Computed values

* SiC [#186], substitutional Ge on the Si site at the Si-core 90° Shockley partial in the basal plane, 4H polytype, Burgers vector 1/3⟨1-100⟩, line along ⟨11-20⟩, glide plane (0001), core structure: glide set, with the single-period reconstruction, one defect per 12.3 Å of line: r2SCAN (remark: this method missed its lab check in Si) binding energy to the dislocation (positive if they attract, Fermi level 0.51 eV above the valence band) 0.33 eV, binding energy to the dislocation (positive if they attract, Fermi level 2.07 eV above the valence band) 0.33 eV